Simulation summary

Calculations on the reaction Ni(acac)2* + H* → Ni(acac)* + Hacac* on Ni/Si-terminated NiSi(111) precovered with 2.6 H per nm² (1.54 nm² cell, Hacac: acetylacetone (enol), acac: acetylacetonate) with optB88-vdW//rev-vdW-DF2 (remark: the same calculation in rev-vdW-DF2 missed its lab check on clean surfaces' barriers; the layer rearranges into a higher form than its reference, and a lower one may exist; only an estimate, as no saddle converged) yield an activation energy E_a (reference: reactants adsorbed separately) of 1.26 eV.

With PBE0-D3(BJ)/SMD//B3LYP-D4 with no outer waters, we obtain for the aqueous conversion of [Ru(C6H5O2)(H2O)4]²⁺ (octahedral, doublet, ligand bound by 1 phenolic O and 1 phenolic OH, protonated at coordinated phenolic O) to [Ru(C6H6O2)(OH)(H2O)4]²⁺ (octahedral, doublet, ligand bound by 1 phenolic OH, protonated at coordinated phenolic O and phenolic O) (balanced by liquid water; ligand, in any protonation state: catecholate) (remark: not checked against measurements) a standard Gibbs energy change (ΔG°, 25 °C) of 42.0 kJ mol⁻¹.

Calculations on Cr at an interstitial site in zincblende gallium phosphide (space group F-43m, No. 216) with r²SCAN with HSE06 band edges (remark: a lower state may be missing) yield a ZPL for capture of a valence-band hole (initial charge state 0) of 2.00 eV, a Franck-Condon shift d_FC for capture of a hole by a center of charge 0 of 0.30 eV, an average vibrational quantum for hole capture by a center of charge 0 of 27 meV, a lower-bound Huang-Rhys factor for capture of a hole by the defect with charge 0 of 11.1, a classical hole capture barrier (q = 0) of 2.44 eV and a photoluminescence linewidth at 300 K for recombination of a valence-band hole with the defect in charge state 0 of 0.30 eV.

With DFT-r2SCAN, we obtain for a free-standing 0.98 nm thick (100) film of PtAl (space group P213, No. 198) (8 atomic layers, both surfaces Al/Pt-terminated and cut 0.92 Å above the next Al/Pt plane, T = 300 K, transport along the higher-conductivity in-plane <100> direction) (remark: not checked against measurements) a ballistic conductance per unit width G/W of 5.30 G₀/nm, a ballistic conductance per unit cross-sectional area of 0.421 ×10¹⁵ S/m², a ballistic G/A as a fraction of the bulk value of 2.08 and a conductivity ratio σ/σ_bulk assuming equal, constant relaxation times of 1.95.

With r²SCAN-D4/SMD//B3LYP-D4, we obtain for the aqueous cleavage of the Sb-O bond of Sb(OH)2-OSb(OH)2 (a cluster model of the native oxide of a III-V compound of Sb) by OH⁻ (3 additional explicit H₂O, etchant at 1 mol L⁻¹, alternative pathway (associative) rather than the lowest found) (remark: this method missed its lab check) a free energy of activation ΔG_act (25 °C, max. rise from reactants or any prior minimum) of 23.2 kJ mol⁻¹.

Calculations on an O atom (bonded to 2 Ga and 1 Zn at 1.84 to 2.01 Å) in InGaZnO4 (amorphous, low density, 5.24 g/cm³) (quenched sample no. 8, free of defects) with LAK on r²SCAN geometries (remark: such values missed their lab check; a learned potential made the glass) yield a ¹⁷O C_Q of -4.67 MHz.

With HSE06 on r²SCAN+rVV10 geometries, we obtain for wurtzite ZnO with Mg on 16.7% of the cation sites ((0001) film at -3% biaxial strain, one quasi-random Zn40Mg8O48 cell, uniform polarization reversal through the layered hexagonal structure) (remark: not checked against measurements) an energy barrier for polarization reversal of 385.4 meV per formula unit.

With scalar-relativistic Hartree-Fock, we obtain for an isolated pair of neutral Al and Ag atoms (lowest electronic state found, head-on collision, by centre-of-mass energy) (remark: not checked against measurements) a classical turning point at 1000 eV of 0.525 Å and a classical turning point at 3000 eV of 0.3548 Å.

Calculations on a W-for-Si substitution in cobalt disilicide (space group Fm-3m, No. 225) (element-rich limits at μ_i = μ_i(pure element) or where a vacancy formation energy reaches zero, other compounds neglected) with optB86b-vdW on r²SCAN geometries (remark: not checked against measurements) yield a heat of solution of bulk tungsten at the Co-rich limit of 0.25 eV and a heat of solution of bulk tungsten at the Si-rich limit of 0.93 eV.

Calculations on the band of the skeletal bend at N bonded to two C and Hf (mixed with the skeletal bend at Hf bonded to five N; 3 modes per cell) at the reacting site after the step N-H* + Hf(NEtMe)4 → N-Hf(NEtMe)3* + HNEtMe on β-Si3N4(0001) with 6.0 NH2/nm² and 6.0 NH/nm² (simulation cell of 1.5 nm²) with r²SCAN+rVV10 (remark: such values missed their lab check in r2SCAN+rVV10; the product may have lower forms) yield an intensity-weighted average harmonic wavenumber of 432 cm^-1 and a harmonic band position after H → D exchange of 380 cm^-1.

Calculations on an ordered monolayer of the carboxylic acid C9H18O2 (R-COOH → RCOO* + ½ H2, R = octyl) on pristine Cu(100) (packing density 4.51 molecules/nm², 2 per supercell) with rev-vdW-DF2 (remark: this kind of calculation missed its lab check; such changes were mostly too negative) yield a work function change upon coating of -0.99 eV.

Calculations on an isolated pair of neutral Cr and Hg atoms (lowest electronic state found) with scalar-relativistic r²SCAN yield an energy of the next electron configuration found above the lowest at 0.4 Å separation of 0.42 eV, an energy of the next electron configuration found above the lowest at 0.45 Å separation of 0.23 eV, an energy of the next electron configuration found above the lowest at 0.5 Å separation of 0.14 eV, an energy of the next electron configuration found above the lowest at 0.9 Å separation of 0.78 eV, an energy of the next electron configuration found above the lowest at 1 Å separation of 0.56 eV and an energy of the next electron configuration found above the lowest at 1.1 Å separation of 0.30 eV.

With DFT-r2SCAN, we obtain for Gd,Ta-codoped polar orthorhombic Hf0.5Zr0.5O2 (Pca2₁) with 6.25% Gd and 6.25% Ta on the cation sites (zero stress, single Hf14Zr14Gd2Ta2O64 SQS, homogeneous polarization switching via the tetragonal phase) (remark: the same calculation in r2SCAN+rVV10 missed its lab check; probably an upper bound; real films switch at far lower fields) an ideal coercive field from the steepest point of the switching energy profile, forward of 14.1 MV/cm and an E_c,int from the path's maximum slope, backward direction of 10.3 MV/cm.

With DFT-HSE06, we obtain for interstitial C in GaAl7N8 (space group Cm) (an ordered alloy) (remark: a lower state may be missing; the host's gap may be too narrow; this method missed its lab check) a transition level ε(0/1−) measured from the VBM of 3.53 eV, a transition level ε(0/1−) measured down from the CBM of 1.70 eV, a transition level ε(1−/2−) measured from the VBM of 4.40 eV and a transition level ε(1−/2−) measured down from the CBM of 0.83 eV.

Calculations on the reaction OH* + CF3COOH → O2CCF3* + H2O on methylated amorphous SiO2 with 2.8 Si-CH3/nm² and 1.4 OH/nm² (model of SiOCH) (at a gas pressure of 10 Pa, in a 1.45 nm² simulation cell) with transition-state theory on optB88-vdW//r²SCAN+rVV10 (remark: r2SCAN+rVV10 missed its lab check on sticking probabilities; one patch of a glass that a learned potential made; the slab may have a lower form) yield a lg(r_net / s⁻¹) per site, competing pathways excluded, T = 150 °C of -3.9, a lg(r_net / s⁻¹) per site, competing pathways excluded, T = 250 °C of -3.4, a lg(r_net / s⁻¹) per site, competing pathways excluded, T = 350 °C of -3.1 and a lg(r_net / s⁻¹) per site, competing pathways excluded, T = 450 °C of -2.8.

With PBEsol with a finer k-mesh on r²SCAN+rVV10 geometries, we obtain for a short-circuited metal-insulator-metal stack (metal: Al(111), insulator: wurtzite Al0.67Sc0.33N(0001)) (8 cation planes thick, ordered alloy with zigzag chains of the rarer cation, fcc Al strained to fit the film, abrupt single-domain model, with 1/3 H added for each outermost cation at its top interface) (remark: not checked against measurements; an electrode reconstructed) a net energy change on reversing the polarization from down to up of -0.01 J/m2.

With RPBE-D3//r²SCAN+rVV10, we obtain for CO2 on amorphous Al2O3 with 7.2 OH/nm² (0.90 intact molecules per nm²) (remark: not checked against measurements; one small patch, and a learned potential made the glass; the surface is metastable, as it has a lower form; at best metastable, as a reacted form is lower in r2SCAN+rVV10) a ΔE_ads (negative means binding) of -0.42 eV.

With DFT-r2SCAN, we obtain for an O atom (bonded to 3 Ga; 2.50 Å from the defect) at an O vacancy (charge +2; the missing O was bonded to 1 In and 2 Ga; nearest metals Ga at 2.2 Å, In at 2.3 Å, Ga at 2.4 Å, Ga at 3.4 Å and Zn at 3.5 Å) in amorphous InGaZnO_x (In/Ga/Zn molar ratio 2/3/1) (remark: not checked against measurements; a learned potential made the glass; without the cell's charged background, about 0.2 eV higher per unit of positive charge; with the core hole its sign may differ) an O 1s XPS binding energy shift (initial-state approximation) referenced to the mean of all O sites in the defect-free film of 0.04 eV and an initial-state contribution to the O 1s binding energy shift, referenced to the same atom with no defect present of 0.76 eV.

Calculations on the hcp Ru(0001) / 14.3 O atoms per nm² / CsCl-type RuAl(110) junction (listed bottom to top, 15:8 surface-cell match, strain ≤ 2%, close-packed rows parallel) with PBEsol + Landauer transport (remark: the same calculation in r2SCAN missed its lab check on sharp joins of pure metals; an idealized interface; may not be converged; its magnetic state is unsure; a lower structure may exist) yield a Sharvin-corrected specific resistance of 2.26 fΩ m², an average electron reflection coefficient, incident from the bottom Ru of 79.4 %, a mean electron reflection probability for incidence from the upper RuAl of 74.9 % and a ballistic Landauer conductance per unit area of 0.3417 ×10¹⁵ S/m².

With RPBE, we obtain for atomic F/IrO2(110), clean surface (adsorbate surface density 0.83 × 10¹⁸ m⁻²) (remark: the thin slab distorts) a shortest adsorbate–surface F–Ir distance of 1.93 Å.

Calculations on Ti(N(CH3)2)Cp adsorbed on Si/Ti-terminated C54-TiSi2(131) (axes a < b < c) with rev-vdW-DF2 yield a q_Bader(ads) of 0.21 e, a ΔΦ upon adsorption (1 adsorbate per 1.11 nm²) of -0.66 eV and a wavenumber of the stiffest harmonic adsorbate mode of 3150 cm^-1.

With DFT-HSE06, we obtain for Ag on Ga's site in β-Ga2O3 (space group C2/m) (on the Ga site with 6 O neighbours at a mean 2.00 Å, net spin 2 μB at charge 0 and 1 μB at charge -1) (remark: such values missed their lab check) a reorganization energy in charge state 0, from the optimized geometry of charge state -1 of 0.98 eV, a mean number of phonons emitted (Huang–Rhys factor) on relaxing in charge state 0 from the charge -1 geometry of 21, an energy of the effective phonon mode at charge 0, 1D configuration coordinate for the 0/-1 transition of 40 meV, a reorganization energy in charge state -1, from the optimized geometry of charge state 0 of 1.03 eV, a mean number of phonons emitted (Huang–Rhys factor) on relaxing in charge state -1 from the charge 0 geometry of 24 and an energy of the effective phonon mode at charge -1, 1D configuration coordinate for the 0/-1 transition of 36 meV.

Calculations on the elementary step HCOO* + * → HCO* + O* on Ir(111) with RPBE//rev-vdW-DF2 yield an intrinsic activation energy of the surface step, from the adsorbed reactant of 1.63 eV.

With RPBE on rescaled r²SCAN geometries, we obtain for a free-standing 2.37 nm thick (100) film of Mo (space group Im-3m) (15 atomic layers, 300 K, current along [001]) (remark: not checked against measurements) a G_ball/W (ΔE_F = -0.2 eV) of 23.8 G₀/nm, a G_ball/W (ΔE_F = -0.1 eV) of 22.6 G₀/nm, a G_ball/W (ΔE_F = +0.1 eV) of 25.7 G₀/nm and a G_ball/W (ΔE_F = +0.2 eV) of 28.3 G₀/nm.

With RPBE//r²SCAN+rVV10, we obtain for the etch step H(g) → H (on the site's own Si), with the surface's Si-Si (the named bond) parted (the first reaction of H• near the Si-Si back bond of (*Si)(*SiH)SiH2; once the site has reacted with 1 H2) on Si(110) surface with each topmost Si atom bonded to one H atom (in-plane cell area of 1.25 nm²) (remark: not checked against measurements) a ΔE_rxn from isolated reactants to product of -1.58 eV.

Calculations on Si–O bond cleavage in SiH(OSiH3)2–OSiH3 (HSQ cluster model) by OH⁻ in aqueous solution (1 M etchant, 3 more waters treated explicitly, associative channel) with r²SCAN-D4/SMD//B3LYP-D4 (remark: this method missed its lab check; the change with temperature is unreliable) yield a common logarithm of the transition-state theory (TST) rate per bond per second in 1 molar etchant at 80 °C of 5.9.

With optB88-vdW//rev-vdW-DF2, we obtain for the elementary step Al(C2H5)I2* + * → Al(C2H5)I* + I* on θ-CuAl2(001) with Al termination (remark: the same calculation in rev-vdW-DF2 missed its lab check) an intrinsic activation energy of the surface step, from the adsorbed reactant of 0.20 eV and an E_TS − E(gas-phase reactant) of -1.90 eV.

Calculations on F on O's site in amorphous In-Ga oxide (In:Ga = 1:1) (at an O site originally bonded to Ga at 1.85 Å, Ga at 1.88 Å, Ga at 2.04 Å) with DFT-r2SCAN (remark: a learned potential made the glass; not checked against measurements; one site in one model; includes a lasting rearrangement of the glass) yield a reaction energy E_r for occupying the vacant O site from ½F2 (charge state going from 0 to +1, electron chemical potential at the CBM, negative if downhill) of -5.08 eV and a reaction energy E_r for occupying the vacant O site from ½F2 (charge state going from +2 to +1, electron chemical potential at the CBM, negative if downhill) of -4.41 eV.

With ωB97M-V/SMD//B3LYP-D4, we obtain for the oxidation of Si(GeH3)2F–GeH3 (SiGe model cluster) at the Si–Ge bond by CH3COOOH(aq) (stepwise oxidation mechanism, 3 additional explicit waters, etchant concentration 1 mol/L) (remark: this method missed its lab check) a relative electronic energy of the pre-reactive complex (separated reactants set to zero) of -36.9 kJ mol⁻¹, an electronic energy of TS1 (Si–O bond formation and H transfer) relative to the separated reactants of -12.8 kJ mol⁻¹, an electronic energy ΔE of the addition intermediate referenced to the free reactants of -13.1 kJ mol⁻¹, an electronic energy of the second transition state relative to the separated reactants (Ge-O forms, Si-Ge breaks, O-O breaks and 2 H transfers) of 24.0 kJ/mol and an electronic energy of the exit-channel complex relative to the separated-reactant asymptote of -500.6 kJ mol⁻¹.

With LDA on r²SCAN+rVV10 geometries, we obtain for a free-standing (011) slab of polar orthorhombic (Pca21) HfO2 with 8 cation layers (top and bottom surfaces each with 3 adsorbed NH3 per 37 Å² cell, polar direction c) (remark: not checked against measurements) an E(parent bulk) − E(monoclinic P21/c bulk) of 48.6 meV per cation.

Calculations on a free-standing 0.69 nm thick (111) film of aluminum (space group Fm-3m, No. 225) (thickness: 3 atomic layers, adsorbate: O (ordered, top side only), coverage: 7.3 atoms/nm²) with DFT-r2SCAN (remark: this method missed its lab check on elements' work functions) yield a WF (avg. of top and bottom faces) of 4.10 eV.

With RPBE, we obtain for an In-for-Co substitution in B20 cobalt monosilicide (space group P213, No. 198) (remark: not checked against measurements) a relaxation volume of 15.0 Å^3, a strain derivative of the formation energy under tensile biaxial strain in the (001) plane of -235 meV/% and a ∂E_form/∂ε for [100] uniaxial loading with free lateral relaxation, tensile strain positive of -84 meV/%.